Relaxed structures from a DFT study of a Si vacancy near the interface of Si2N2O on Si(001)

They can include metastable forms and reference structures, such as a clean host or a free molecule. Learned potentials proposed many of the starting structures, and made any amorphous part.

A periodic cell (H8N50O25Si160, charge +4), relaxed in r2SCAN:
243
Lattice="11.5491 0 0 0 11.5491 0 -0.0578 0.2343 28.0609" pbc="T T T"
O 7.352 7.48 0.102
N 11.311 0.225 0.175
N 3.481 3.326 0.368
Si 6.537 11.473 0.647
Si 9.479 3.905 0.701
Si 1.365 0.328 0.883
Si 5.077 3.682 0.923
Si 5.892 7.616 0.855
Si 1.355 7.752 0.894
Si 9.69 0.089 0.971
Si 10.457 7.791 1.002
Si 2.054 4.018 1.128
Si 5.787 1.789 2.141
Si 9.605 5.849 2.106
Si 5.943 9.632 2.113
Si 1.881 9.789 2.057
Si 5.59 5.694 2.208
Si 9.507 2.062 2.263
Si 9.744 9.659 2.267
Si 1.665 2.082 2.431
Si 1.907 5.967 2.379
Si 3.88 9.746 3.381
Si 3.787 1.888 3.504
Si 7.629 5.779 3.482
Si 7.607 1.965 3.608
Si 11.459 5.757 3.611
Si 7.766 9.611 3.576
Si 0.08 9.737 3.627
Si 11.345 2.018 3.747
Si 3.817 5.9 3.694
Si 3.808 3.858 4.899
Si 7.661 7.687 4.933
Si 11.511 7.747 4.934
Si 3.844 7.875 4.925
Si 3.812 11.568 4.914
Si 7.676 11.558 4.943
Si 11.497 0.057 5.037
Si 7.636 3.902 4.956
Si 11.461 3.927 5.073
Si 1.909 0.055 6.318
Si 1.91 3.855 6.303
Si 5.692 3.874 6.312
Si 9.583 7.74 6.31
Si 1.903 7.767 6.281
Si 5.739 7.789 6.314
Si 5.731 11.591 6.286
Si 9.532 3.893 6.371
Si 9.561 11.579 6.353
Si 1.919 5.809 7.623
Si 5.681 1.942 7.7
Si 1.898 1.96 7.7
Si 9.564 1.954 7.712
Si 5.72 5.822 7.652
Si 9.562 5.827 7.698
Si 1.875 9.675 7.672
Si 5.728 9.706 7.694
Si 9.552 9.662 7.704
Si 7.622 1.992 9.031
Si 11.522 1.952 9.048
Si -0.002 5.757 8.988
Si 3.797 5.751 9.027
Si 7.632 5.818 9.043
Si 11.508 9.697 9.032
Si 3.756 1.893 9.132
Si 3.786 9.703 9.055
Si 7.629 9.717 9.067
Si 3.875 7.74 10.336
Si 11.508 7.726 10.312
Si 7.587 0.112 10.414
Si 3.8 3.85 10.445
Si 7.643 3.889 10.421
Si 11.514 3.871 10.414
Si 7.644 7.761 10.36
Si 11.49 11.598 10.448
Si 3.659 11.518 10.59
Si 1.922 7.426 11.517
Si 9.536 0.119 11.728
Si 5.747 7.704 11.746
Si 9.599 7.731 11.657
Si 5.673 0.133 11.808
Si 1.872 3.823 11.802
Si 5.726 3.87 11.804
Si 9.588 3.889 11.775
Si 1.67 11.46 12.093
Si 9.726 9.682 12.928
Si 5.798 9.687 12.985
Si 5.777 5.797 13.13
Si 9.579 5.86 13.055
Si 9.632 1.988 13.19
Si 1.924 5.792 13.16
Si 1.836 1.967 13.319
Si 5.703 2.015 13.276
Si 0.267 10.035 14.016
Si 7.793 9.555 14.24
Si 11.493 6.05 14.383
Si 7.714 1.968 14.547
Si 3.88 5.786 14.506
Si 7.704 5.784 14.485
Si 4.109 9.736 14.579
Si 3.769 2.047 14.714
Si 11.485 2.116 14.719
Si 0.107 8.15 15.501
Si 7.652 11.396 15.598
Si 3.808 7.759 15.743
Si 7.671 7.758 15.742
Si 7.834 3.911 15.92
Si -0.006 4.256 15.857
Si 3.727 11.544 15.939
Si 11.455 11.537 15.857
Si 3.806 4.031 16.109
Si 9.672 8.308 16.842
Si 5.808 10.66 16.842
Si 1.869 7.904 17.077
Si 5.704 8.153 17.067
Si 9.388 11.17 17.144
Si 5.905 3.695 17.229
Si 9.747 4.466 17.332
Si 1.794 4.681 17.337
Si 1.773 11.13 17.281
O 9.351 1.051 17.973
N 1.677 6.35 18.004
N 1.889 9.472 17.966
N 9.166 9.637 18
N 6.099 2.209 18.23
H 10.117 3.422 18.308
Si 9.84 6.638 18.421
O 5.349 7.268 18.423
O 1.494 3.529 18.475
N 1.911 0.681 18.602
N 6.325 4.706 18.618
Si 6.153 0.528 18.708
N 8.303 7.22 18.97
Si 1.725 2.232 19.42
Si 5.519 5.981 19.435
Si 8.33 8.889 19.443
Si 8.88 1.478 19.465
Si 6.661 3.271 19.497
N 11.041 7.076 19.63
N 4.865 11.219 19.552
Si 3.322 0.362 19.7
Si 1.134 6.585 19.689
Si 1.664 9.475 19.691
N 7.519 0.486 19.819
H 7.921 6.698 19.757
N 3.381 2.071 19.93
N 8.262 3.029 19.945
O 6.831 9.41 19.861
N 4.122 5.149 19.993
O 0.086 9.68 20.019
N 2.125 7.932 20.327
O 10.142 1.173 20.427
N 2.538 10.647 20.594
Si 4.127 3.419 20.657
Si 10.856 8.428 20.719
Si 5.528 10.011 20.716
O 5.72 3.113 20.823
N 1.352 5.327 20.765
O 6.324 6.488 20.808
N 0.815 2.504 20.927
N 9.23 8.799 20.915
Si 3.01 5.481 21.241
N 4.75 8.585 21.397
Si 7.508 0.343 21.557
Si 10.855 2.073 21.584
Si 8.446 3.28 21.671
O 10.057 3.504 21.773
Si 1.342 3.917 21.779
Si 3.1 8.141 21.803
N 3.062 3.883 21.864
N 6.033 11.151 21.943
H 7.697 4.451 22.106
Si 5.931 7.452 22.095
O -0.015 8.208 22.177
Si 2.437 10.794 22.275
N 8.721 10.984 22.31
N 8.047 1.775 22.455
N 3.057 6.593 22.511
Si 8.691 9.302 22.467
O 3.625 0.215 22.684
N 7.174 8.494 22.726
O 1.081 11.422 22.834
N 2.628 9.275 22.982
Si 5.145 0.336 23.192
N 10.757 1.426 23.204
Si 9.142 0.72 23.386
N 5.184 2.046 23.378
H 6.058 2.552 23.416
N 0.808 4.274 23.427
N 5.385 6.392 23.451
H 6.772 8.863 23.59
Si 11.105 8.085 23.74
Si 0.816 1.083 23.883
O 7.941 6.066 23.864
N 10.531 6.51 23.932
N 9.738 9.137 23.903
N 2.2 2.127 23.952
Si 3.778 5.98 23.985
Si 3.877 2.611 24.286
N 3.497 4.318 24.433
Si 11.312 5.109 24.412
Si 6.521 5.973 24.609
Si 2.214 9.373 24.638
Si 1.891 3.68 24.653
Si 9.207 5.955 24.818
N 0.889 8.234 24.835
N 5.405 11.351 24.789
H 1.818 10.716 24.941
N 8.523 11.57 24.887
N 9.868 4.359 25.01
H 5.216 10.401 25.087
O 6.532 4.475 25.235
Si 9.203 10.035 25.27
N 3.205 6.784 25.409
O 0.563 0.716 25.451
O 3.463 9.299 25.75
O 6.421 7.116 25.777
N 0.655 5.546 25.873
Si 1.506 6.993 25.862
Si 5.407 0.963 26.048
N 4.119 2.07 25.962
N 6.853 1.947 26.142
O 8.074 9.199 26.109
O 8.912 6.69 26.241
Si 8.251 0.98 26.341
N 9.784 1.741 26.334
N 1.624 3.247 26.328
O 10.398 10.493 26.294
Si 9.753 3.439 26.433
Si 10.967 0.478 26.528
Si 6.863 3.616 26.59
Si 7.692 7.71 26.594
Si 3.55 7.939 26.647
Si 2.929 2.431 27.124
Si 0.782 4.428 27.238
N 8.359 3.882 27.36
N 1.98 7.67 27.392
O 5.437 11.65 27.451
O 5.776 4.2 27.6
N 10.779 3.98 27.7
H 9.988 8.167 27.656
O 2.396 1.022 27.803
O 4.697 7.999 27.756
N 8.134 0.281 28.008

A periodic cell (H8N50O25Si160, charge +1, net moment 1 μB), relaxed in r2SCAN:
243
Lattice="11.5491 0 0 0 11.5491 0 -0.0578 0.2343 28.0609" pbc="T T T"
O 7.348 7.472 0.106
N 11.318 0.217 0.175
N 3.494 3.314 0.372
Si 9.487 3.893 0.726
Si 6.533 11.468 0.673
Si 1.373 0.318 0.898
Si 5.093 3.679 0.934
Si 5.887 7.613 0.875
Si 1.359 7.743 0.916
Si 9.692 0.078 0.988
Si 10.466 7.778 1.015
Si 2.066 4.002 1.149
Si 5.804 1.787 2.12
Si 9.609 5.838 2.108
Si 5.953 9.626 2.107
Si 1.886 9.786 2.05
Si 5.578 5.687 2.203
Si 9.514 2.04 2.263
Si 9.744 9.653 2.264
Si 1.664 2.065 2.427
Si 1.914 5.954 2.384
Si 3.887 9.729 3.391
Si 3.799 1.886 3.504
Si 7.625 5.773 3.483
Si 7.611 1.958 3.612
Si 11.464 5.743 3.621
Si 7.771 9.589 3.586
Si 0.08 9.721 3.629
Si 3.819 5.894 3.713
Si 11.349 2.013 3.756
Si 3.821 3.843 4.903
Si 7.64 3.89 4.946
Si 7.66 7.675 4.935
Si 11.516 7.738 4.934
Si 3.849 7.866 4.933
Si 7.679 11.549 4.935
Si 3.812 11.562 4.905
Si 11.496 0.046 5.029
Si 11.459 3.912 5.076
Si 1.913 3.852 6.301
Si 5.711 3.877 6.323
Si 9.584 7.714 6.315
Si 1.906 7.753 6.29
Si 5.745 7.768 6.33
Si 1.909 11.585 6.316
Si 5.736 11.571 6.286
Si 9.524 3.889 6.371
Si 9.562 11.559 6.354
Si 1.921 5.793 7.629
Si 1.899 1.95 7.687
Si 5.71 1.929 7.697
Si 9.562 1.944 7.706
Si 5.7 5.814 7.682
Si 9.567 5.805 7.711
Si 9.558 9.639 7.705
Si 1.876 9.663 7.679
Si 5.728 9.69 7.7
Si 11.515 1.944 9.039
Si -0.006 5.752 8.995
Si 11.507 9.646 9.045
Si 3.775 1.925 9.097
Si 7.644 1.956 9.065
Si 3.782 5.783 9.06
Si 7.633 5.792 9.056
Si 3.792 9.676 9.066
Si 7.639 9.69 9.076
Si 0.005 7.673 10.332
Si -0.019 3.856 10.417
Si 3.791 3.858 10.446
Si 7.642 3.867 10.445
Si 3.778 7.731 10.384
Si 7.599 7.743 10.379
Si 11.509 11.579 10.413
Si 3.705 11.558 10.514
Si 7.617 11.605 10.466
Si 9.613 7.641 11.627
Si 5.69 7.699 11.741
Si 5.673 0.105 11.819
Si 1.874 3.814 11.834
Si 5.711 3.862 11.813
Si 9.602 3.857 11.78
Si 1.871 7.703 11.771
Si 9.62 11.628 11.789
Si 1.745 11.509 11.963
Si 9.444 9.57 12.863
Si 5.594 9.656 13.001
Si 1.92 5.788 13.118
Si 5.741 5.796 13.141
Si 9.575 5.818 13.082
Si 9.637 1.972 13.215
Si 1.853 1.936 13.305
Si 5.684 2.005 13.279
Si 1.59 9.48 13.31
Si 7.598 9.542 14.232
Si 11.512 6.101 14.371
Si 3.682 9.658 14.389
Si 7.701 1.964 14.535
Si 3.844 5.781 14.525
Si 7.678 5.791 14.487
Si 3.763 1.975 14.737
Si 11.502 2.073 14.714
Si 0.133 8.363 15.296
Si 7.642 11.399 15.583
Si 3.828 7.782 15.745
Si -0.004 4.274 15.835
Si 7.645 7.769 15.754
Si 7.819 3.912 15.919
Si 3.786 11.433 15.923
Si 11.429 11.579 16.003
Si 3.803 4 16.105
Si 9.689 8.388 16.78
Si 5.845 10.71 16.905
Si 1.869 7.926 17.036
Si 5.695 8.193 17.083
Si 9.361 11.222 17.15
Si 5.898 3.689 17.242
Si 9.747 4.495 17.301
Si 1.792 4.678 17.312
Si 1.824 11.136 17.27
O 9.249 1.11 17.976
N 1.65 6.367 17.973
N 1.88 9.468 17.968
N 9.165 9.681 18.002
N 6.092 2.222 18.276
H 10.089 3.491 18.33
Si 9.877 6.693 18.349
O 5.355 7.295 18.447
O 1.492 3.541 18.48
N 1.938 0.689 18.609
N 6.323 4.722 18.626
Si 6.167 0.525 18.732
N 8.333 7.26 18.915
Si 1.733 2.241 19.415
Si 5.519 6 19.435
Si 8.339 8.916 19.424
Si 8.852 1.507 19.489
Si 6.651 3.296 19.52
N 11.046 7.096 19.608
N 4.87 11.237 19.602
Si 3.329 0.373 19.716
Si 1.134 6.596 19.665
H 7.95 6.696 19.67
Si 1.665 9.478 19.687
N 7.516 0.504 19.87
O 6.841 9.418 19.884
N 3.382 2.085 19.953
N 8.248 3.055 19.985
N 4.119 5.172 20
O 0.092 9.688 20.043
N 2.132 7.935 20.326
O 10.138 1.197 20.424
N 2.535 10.649 20.599
Si 4.122 3.44 20.667
Si 10.855 8.426 20.714
Si 5.537 10.021 20.734
N 1.344 5.345 20.76
O 6.337 6.497 20.809
N 0.812 2.517 20.928
O 5.714 3.153 20.854
N 9.231 8.804 20.91
Si 3 5.501 21.24
N 4.756 8.592 21.413
Si 7.511 0.35 21.589
Si 10.855 2.083 21.588
Si 8.441 3.286 21.706
O 10.055 3.511 21.796
Si 1.336 3.932 21.777
Si 3.102 8.148 21.804
N 3.052 3.905 21.868
N 6.045 11.142 21.981
Si 5.94 7.454 22.097
H 7.699 4.451 22.161
O -0.024 8.185 22.175
Si 2.435 10.795 22.276
N 8.736 10.989 22.323
N 8.05 1.779 22.491
N 3.057 6.602 22.517
Si 8.699 9.306 22.465
O 3.626 0.207 22.693
N 7.186 8.49 22.734
O 1.084 11.43 22.841
N 2.618 9.276 22.984
Si 5.144 0.334 23.211
N 10.762 1.43 23.209
Si 9.149 0.721 23.408
N 5.178 2.046 23.385
H 6.056 2.544 23.442
N 0.81 4.278 23.431
N 5.39 6.389 23.452
H 6.799 8.838 23.613
Si 11.104 8.074 23.742
Si 0.818 1.089 23.892
O 7.945 6.066 23.87
N 10.529 6.502 23.944
N 9.744 9.133 23.901
N 2.202 2.132 23.957
Si 3.78 5.982 23.989
Si 3.877 2.609 24.304
N 3.5 4.32 24.437
Si 11.314 5.103 24.426
Si 6.524 5.968 24.614
Si 2.206 9.364 24.642
Si 1.892 3.686 24.666
Si 9.206 5.943 24.83
N 0.89 8.217 24.834
N 5.399 11.353 24.807
H 1.793 10.701 24.946
N 8.523 11.564 24.898
N 9.87 4.351 25.019
H 5.22 10.403 25.104
O 6.543 4.469 25.236
Si 9.209 10.031 25.274
N 3.211 6.786 25.411
O 0.564 0.716 25.454
O 3.457 9.297 25.748
O 6.425 7.114 25.777
N 0.667 5.533 25.878
Si 1.511 6.983 25.873
N 4.122 2.069 25.973
Si 5.41 0.963 26.071
N 6.856 1.945 26.145
O 8.082 9.183 26.103
N 9.787 1.733 26.328
N 1.631 3.243 26.335
O 8.908 6.676 26.251
O 10.414 10.485 26.281
Si 8.252 0.973 26.367
Si 9.756 3.429 26.448
Si 10.974 0.473 26.545
Si 6.867 3.613 26.604
Si 7.693 7.702 26.607
Si 3.548 7.941 26.658
Si 2.933 2.424 27.146
Si 0.791 4.416 27.261
N 8.363 3.873 27.37
N 1.982 7.665 27.397
O 5.44 11.642 27.459
O 5.775 4.214 27.593
N 10.781 3.977 27.702
O 4.705 8.007 27.749
H 10.005 8.152 27.664
O 2.393 1.006 27.793
N 8.134 0.273 28.005

A periodic cell (H8N50O25Si160, charge -4), relaxed in r2SCAN:
243
Lattice="11.5491 0 0 0 11.5491 0 -0.0578 0.2343 28.0609" pbc="T T T"
O 7.335 7.477 0.09
N 11.32 0.216 0.162
N 3.49 3.301 0.338
Si 6.553 11.474 0.707
Si 9.488 3.898 0.755
Si 1.377 0.304 0.906
Si 5.88 7.61 0.897
Si 1.351 7.734 0.924
Si 9.694 0.077 1.003
Si 5.083 3.657 0.961
Si 10.478 7.77 1.035
Si 2.082 3.99 1.161
Si 5.801 1.771 2.13
Si 9.624 5.833 2.123
Si 5.941 9.63 2.109
Si 1.886 9.777 2.052
Si 5.598 5.671 2.207
Si 9.53 2.04 2.264
Si 9.739 9.649 2.274
Si 1.675 2.051 2.425
Si 1.918 5.951 2.383
Si 3.89 9.715 3.39
Si 3.801 1.896 3.514
Si 7.638 5.768 3.485
Si 7.622 1.948 3.607
Si 11.478 5.75 3.636
Si 7.768 9.587 3.59
Si 0.082 9.708 3.643
Si 3.826 5.889 3.719
Si 11.363 1.993 3.756
Si 3.817 3.839 4.923
Si 3.816 11.553 4.912
Si 7.658 3.875 4.957
Si 7.673 7.669 4.958
Si 11.533 7.73 4.973
Si 3.861 7.861 4.956
Si 7.687 11.543 4.95
Si 11.478 3.898 5.08
Si 11.512 11.585 5.051
Si 1.916 3.838 6.337
Si 5.718 3.863 6.322
Si 1.925 7.747 6.329
Si 9.599 7.712 6.347
Si 1.923 11.567 6.347
Si 5.739 11.562 6.3
Si 9.552 3.866 6.393
Si 5.756 7.759 6.351
Si 9.575 11.547 6.376
Si 1.91 1.928 7.728
Si 5.693 1.923 7.703
Si 9.616 1.921 7.747
Si 1.925 5.781 7.658
Si 5.723 5.791 7.674
Si 9.593 5.788 7.723
Si 9.59 9.634 7.734
Si 1.899 9.656 7.722
Si 5.728 9.681 7.715
Si 7.645 1.976 9.035
Si 0.004 5.753 9.039
Si 0.017 1.853 9.139
Si 3.812 5.759 9.063
Si 7.645 5.807 9.052
Si -0.017 9.633 9.106
Si 3.816 9.651 9.114
Si 7.65 9.695 9.072
Si 3.775 1.859 9.159
Si 7.642 0.099 10.423
Si 0.01 3.829 10.433
Si 7.657 3.878 10.439
Si 0.071 7.659 10.401
Si 3.746 7.68 10.405
Si 7.64 7.746 10.387
Si 3.791 3.829 10.456
Si 0.104 11.489 10.597
Si 3.68 11.493 10.629
Si 9.628 7.74 11.642
Si 5.696 7.731 11.712
Si 9.597 11.64 11.724
Si 5.72 0.11 11.785
Si 5.722 3.873 11.809
Si 9.616 3.884 11.777
Si 1.89 3.792 11.87
Si 1.912 7.919 11.859
Si 1.864 11.11 12.424
Si 1.922 5.866 13.04
Si 5.669 9.682 13.014
Si 9.633 9.669 12.968
Si 5.739 5.827 13.116
Si 9.584 5.87 13.057
Si 9.666 1.976 13.181
Si 1.883 1.86 13.319
Si 5.705 2.008 13.265
Si 0.163 10.033 14.026
Si 3.583 9.905 14.092
Si 7.66 9.555 14.2
Si -0.024 6.051 14.357
Si 7.734 1.96 14.515
Si 7.68 5.8 14.461
Si 3.82 5.876 14.48
Si 3.782 2.042 14.744
Si -0.031 2.087 14.719
Si 0.059 8.165 15.489
Si 3.724 7.97 15.559
Si 7.659 11.397 15.575
Si 7.608 7.775 15.725
Si 0.007 4.252 15.83
Si 7.831 3.912 15.889
Si 3.804 11.478 15.87
Si 11.43 11.519 15.891
Si 3.819 4.087 16.073
Si 9.62 8.312 16.813
Si 5.834 10.73 16.855
Si 1.86 7.937 17.007
Si 5.614 8.228 16.973
Si 9.382 11.177 17.127
Si 5.9 3.713 17.197
Si 1.826 11.157 17.211
Si 9.749 4.478 17.294
Si 1.81 4.696 17.289
O 9.289 1.065 17.986
N 1.69 6.368 17.988
N 1.902 9.495 17.964
N 9.129 9.646 18.026
N 6.083 2.235 18.26
H 10.08 3.454 18.314
Si 9.809 6.656 18.376
O 5.279 7.295 18.359
O 1.515 3.567 18.486
N 1.929 0.701 18.591
N 6.316 4.735 18.612
Si 6.157 0.525 18.685
N 8.289 7.213 19.014
Si 1.733 2.25 19.388
Si 5.491 6.026 19.367
Si 8.315 8.897 19.423
Si 8.847 1.497 19.465
Si 6.638 3.307 19.489
Si 1.125 6.604 19.635
N 11.032 7.096 19.61
N 4.862 11.253 19.597
Si 3.316 0.381 19.684
Si 1.664 9.495 19.658
H 7.948 6.698 19.819
N 7.5 0.51 19.86
O 6.827 9.414 19.923
N 3.373 2.088 19.957
N 8.235 3.049 19.968
N 4.106 5.18 19.974
O 0.094 9.699 20.048
N 2.118 7.95 20.322
O 10.116 1.206 20.437
Si 4.116 3.455 20.639
N 2.528 10.666 20.595
Si 10.851 8.43 20.698
Si 5.517 10.045 20.721
O 5.708 3.172 20.837
N 1.333 5.363 20.758
O 6.268 6.526 20.78
N 0.802 2.533 20.916
N 9.231 8.819 20.911
Si 2.993 5.514 21.213
N 4.733 8.625 21.422
Si 7.497 0.361 21.57
Si 10.847 2.102 21.577
Si 8.424 3.287 21.677
O 10.035 3.524 21.79
Si 1.335 3.947 21.76
Si 3.079 8.16 21.789
N 3.051 3.921 21.852
N 6.032 11.157 21.978
H 7.683 4.454 22.13
Si 5.913 7.474 22.076
O -0.033 8.192 22.171
Si 2.422 10.801 22.267
N 8.717 11 22.319
N 8.034 1.791 22.484
N 3.059 6.611 22.5
Si 8.69 9.314 22.452
O 3.614 0.189 22.736
N 7.185 8.476 22.732
O 1.074 11.444 22.833
N 2.585 9.279 22.976
Si 5.141 0.337 23.215
N 10.751 1.445 23.198
Si 9.134 0.734 23.399
N 5.16 2.051 23.373
H 6.037 2.551 23.424
N 0.804 4.288 23.418
N 5.386 6.394 23.439
Si 11.094 8.079 23.733
H 6.845 8.744 23.656
Si 0.805 1.105 23.882
N 2.189 2.146 23.943
O 7.941 6.051 23.858
N 10.522 6.507 23.94
N 9.734 9.141 23.892
Si 3.775 5.987 23.972
Si 3.863 2.61 24.301
N 3.492 4.326 24.429
Si 11.312 5.109 24.422
Si 6.518 5.977 24.605
Si 2.193 9.361 24.637
Si 1.88 3.7 24.668
Si 9.201 5.941 24.824
N 0.879 8.212 24.831
N 5.419 11.364 24.81
H 1.766 10.693 24.944
N 8.52 11.578 24.889
N 9.87 4.357 25.013
H 5.258 10.411 25.106
O 6.526 4.49 25.247
Si 9.207 10.047 25.265
O 0.556 0.721 25.438
N 3.212 6.799 25.39
O 6.433 7.146 25.742
O 3.45 9.3 25.737
N 0.684 5.521 25.861
Si 1.515 6.981 25.871
N 4.112 2.058 25.958
Si 5.42 0.972 26.081
N 6.861 1.96 26.125
O 8.082 9.195 26.089
O 8.899 6.686 26.233
N 9.793 1.747 26.305
N 1.619 3.233 26.323
O 10.422 10.494 26.253
Si 8.256 0.986 26.37
Si 10.975 0.484 26.546
Si 9.754 3.441 26.453
Si 6.866 3.621 26.615
Si 7.691 7.717 26.605
Si 3.547 7.944 26.657
Si 2.923 2.413 27.143
Si 0.797 4.409 27.276
N 8.363 3.885 27.361
N 1.987 7.66 27.387
O 5.467 11.658 27.463
O 5.761 4.189 27.6
N 10.777 3.994 27.693
O 4.718 8 27.728
H 9.989 8.152 27.688
O 2.377 0.989 27.765
N 8.15 0.278 27.983

A periodic cell (H8N50O25Si160, charge -3, net moment 1 μB), relaxed in r2SCAN:
243
Lattice="11.5491 0 0 0 11.5491 0 -0.0578 0.2343 28.0609" pbc="T T T"
O 7.337 7.475 0.093
N 11.322 0.215 0.164
N 3.494 3.307 0.35
Si 9.492 3.893 0.748
Si 6.545 11.472 0.696
Si 1.379 0.308 0.901
Si 5.881 7.609 0.889
Si 1.357 7.736 0.923
Si 9.696 0.074 0.997
Si 5.09 3.664 0.954
Si 10.475 7.768 1.031
Si 2.077 3.992 1.158
Si 5.805 1.774 2.129
Si 9.624 5.83 2.124
Si 5.948 9.626 2.111
Si 1.889 9.779 2.053
Si 5.594 5.675 2.211
Si 9.528 2.034 2.266
Si 9.745 9.648 2.272
Si 1.672 2.053 2.426
Si 1.921 5.95 2.385
Si 3.891 9.718 3.397
Si 3.802 1.889 3.513
Si 7.639 5.762 3.494
Si 7.622 1.944 3.611
Si 11.48 5.743 3.638
Si 7.773 9.583 3.593
Si 0.085 9.711 3.642
Si 3.826 5.888 3.721
Si 11.362 1.997 3.76
Si 3.82 3.836 4.918
Si 3.817 11.554 4.916
Si 7.66 3.868 4.961
Si 7.676 7.666 4.955
Si 11.533 7.731 4.964
Si 3.86 7.859 4.954
Si 7.689 11.54 4.951
Si 11.512 11.585 5.049
Si 11.478 3.897 5.085
Si 1.92 3.834 6.335
Si 5.718 3.86 6.32
Si 1.923 7.747 6.325
Si 9.601 7.709 6.344
Si 5.758 7.757 6.346
Si 1.922 11.567 6.347
Si 5.741 11.561 6.3
Si 9.553 3.863 6.396
Si 9.577 11.546 6.377
Si 1.913 1.927 7.73
Si 5.696 1.924 7.706
Si 1.929 5.778 7.656
Si 5.722 5.788 7.674
Si 9.593 5.787 7.724
Si 9.591 9.633 7.736
Si 1.896 9.655 7.722
Si 5.733 9.679 7.714
Si 9.618 1.918 7.751
Si 7.647 1.977 9.036
Si 0.007 5.749 9.035
Si 0.02 1.849 9.143
Si 3.813 5.756 9.061
Si 7.645 5.809 9.053
Si -0.017 9.633 9.106
Si 3.818 9.649 9.108
Si 7.651 9.696 9.075
Si 3.777 1.855 9.16
Si 7.644 0.102 10.424
Si 0.012 3.827 10.432
Si 7.657 3.879 10.438
Si 0.073 7.657 10.394
Si 3.749 7.679 10.398
Si 7.641 7.747 10.387
Si 3.792 3.827 10.454
Si 0.108 11.483 10.601
Si 3.68 11.488 10.626
Si 9.631 7.739 11.639
Si 5.695 7.732 11.711
Si 9.6 11.64 11.726
Si 5.72 0.11 11.784
Si 5.722 3.874 11.81
Si 9.617 3.885 11.778
Si 1.914 7.917 11.847
Si 1.892 3.79 11.872
Si 1.867 11.089 12.441
Si 1.922 5.868 13.038
Si 5.669 9.683 13.012
Si 9.634 9.668 12.967
Si 5.739 5.828 13.116
Si 9.584 5.872 13.056
Si 9.667 1.976 13.184
Si 1.882 1.852 13.321
Si 5.704 2.008 13.267
Si 0.156 10.04 14.037
Si 3.585 9.911 14.095
Si 7.66 9.553 14.196
Si -0.025 6.053 14.354
Si 7.733 1.958 14.514
Si 7.68 5.8 14.458
Si 3.819 5.876 14.478
Si 3.78 2.043 14.744
Si -0.03 2.09 14.718
Si 0.057 8.165 15.491
Si 3.72 7.97 15.557
Si 7.66 11.394 15.573
Si 7.607 7.775 15.723
Si 0.004 4.256 15.829
Si 7.829 3.912 15.888
Si 3.804 11.48 15.871
Si 11.427 11.525 15.896
Si 3.819 4.087 16.073
Si 9.617 8.309 16.815
Si 5.835 10.731 16.856
Si 1.858 7.937 17.009
Si 5.613 8.227 16.972
Si 9.379 11.178 17.13
Si 5.9 3.715 17.2
Si 1.824 11.158 17.214
Si 9.748 4.475 17.296
Si 1.807 4.696 17.291
O 9.286 1.066 17.985
N 1.689 6.368 17.986
N 1.901 9.496 17.962
N 9.129 9.645 18.022
N 6.083 2.237 18.259
H 10.082 3.447 18.309
Si 9.807 6.654 18.378
O 5.278 7.296 18.354
O 1.51 3.565 18.484
N 1.929 0.702 18.59
N 6.315 4.737 18.61
Si 6.157 0.528 18.688
N 8.287 7.213 19.012
Si 1.731 2.25 19.389
Si 5.489 6.027 19.367
Si 8.313 8.896 19.423
Si 8.846 1.499 19.466
Si 6.638 3.309 19.49
Si 1.125 6.604 19.636
N 11.031 7.096 19.608
N 4.861 11.254 19.594
Si 3.316 0.382 19.684
Si 1.663 9.496 19.658
H 7.944 6.698 19.816
N 7.5 0.511 19.859
O 6.825 9.415 19.916
N 3.372 2.089 19.956
N 8.235 3.051 19.968
N 4.104 5.181 19.972
O 0.092 9.699 20.045
N 2.117 7.95 20.32
O 10.116 1.207 20.437
Si 4.114 3.456 20.638
N 2.527 10.667 20.594
Si 10.85 8.43 20.696
Si 5.517 10.045 20.719
O 5.706 3.173 20.836
N 1.332 5.364 20.758
O 6.267 6.527 20.778
N 0.802 2.533 20.918
N 9.229 8.819 20.91
Si 2.992 5.515 21.214
N 4.732 8.626 21.421
Si 7.496 0.361 21.57
Si 10.846 2.102 21.578
Si 8.424 3.288 21.678
O 10.036 3.525 21.792
Si 1.334 3.948 21.759
Si 3.078 8.161 21.787
N 3.051 3.922 21.852
N 6.032 11.156 21.976
H 7.682 4.456 22.132
Si 5.912 7.475 22.075
O -0.035 8.191 22.17
Si 2.421 10.802 22.266
N 8.716 11 22.32
N 8.034 1.792 22.484
N 3.057 6.612 22.5
Si 8.688 9.314 22.452
O 3.614 0.189 22.735
N 7.182 8.478 22.73
O 1.074 11.444 22.834
N 2.584 9.28 22.975
Si 5.14 0.336 23.213
N 10.75 1.445 23.201
Si 9.134 0.734 23.398
N 5.164 2.049 23.376
H 6.04 2.552 23.411
N 0.806 4.289 23.422
N 5.385 6.396 23.441
H 6.832 8.762 23.645
Si 11.093 8.079 23.732
Si 0.806 1.104 23.882
N 2.193 2.143 23.946
O 7.941 6.056 23.86
N 10.522 6.506 23.941
N 9.733 9.14 23.893
Si 3.773 5.989 23.971
Si 3.868 2.612 24.298
N 3.495 4.326 24.428
Si 11.312 5.109 24.424
Si 6.518 5.978 24.604
Si 2.192 9.363 24.635
Si 1.885 3.697 24.662
Si 9.2 5.942 24.824
N 0.878 8.215 24.831
N 5.417 11.364 24.809
H 1.768 10.695 24.948
N 8.52 11.577 24.892
N 9.869 4.356 25.016
H 5.245 10.413 25.106
O 6.532 4.489 25.246
Si 9.207 10.045 25.264
O 0.557 0.725 25.441
N 3.207 6.795 25.394
O 6.429 7.142 25.748
O 3.45 9.299 25.736
N 0.672 5.531 25.87
Si 1.509 6.985 25.871
N 4.116 2.065 25.96
Si 5.418 0.973 26.076
N 6.86 1.959 26.133
O 8.083 9.194 26.095
O 8.899 6.684 26.237
N 9.791 1.744 26.315
N 1.627 3.243 26.325
O 10.42 10.493 26.258
Si 8.255 0.984 26.37
Si 10.975 0.482 26.544
Si 9.755 3.438 26.453
Si 6.868 3.623 26.613
Si 7.691 7.715 26.604
Si 3.545 7.943 26.654
Si 2.928 2.421 27.143
Si 0.796 4.414 27.271
N 8.365 3.883 27.367
N 1.984 7.665 27.389
O 5.458 11.655 27.46
O 5.767 4.2 27.6
N 10.78 3.986 27.697
O 4.712 8 27.733
H 9.998 8.145 27.681
O 2.383 0.998 27.771
N 8.145 0.276 27.991
